Calculated properties

Compound  System  Theory  Remark  Result
gaseous Ru(EtCp)Me(CO)2⁺  doublet, cation of: dicarbonyl(ethylcyclopentadienyl)(methyl)ruthenium  ωB97X-D3(BJ)  -  Hirshfeld spin population on the methyl ligand 0.03; lowest Hirshfeld spin population on one carbonyl ligand 0.07; highest Hirshfeld spin population on one carbonyl ligand 0.08
gaseous Mo(O)MeCl⁻  doublet, anion of: chloro(methyl)oxomolybdenum  ωB97X-D3(BJ)  -  Hirshfeld spin population on the methyl ligand 0.04; Hirshfeld spin population on the Cl atom 0.04
gaseous FeCpMe(CO)⁺  quartet, cation of: carbonyl(cyclopentadienyl)(methyl)iron  ωB97X-D3(BJ)  a ground state's spin is unsure  Hirshfeld spin population on the methyl ligand -0.04; Hirshfeld spin population on the carbonyl ligand 0.03
gaseous SiHMeCl2⁻  doublet, anion of: dichloro(methyl)silane  ωB97X-D3(BJ)  the ion is at best metastable  Hirshfeld spin population on the methyl ligand 0.05; Hirshfeld spin population on each Cl atom 0.15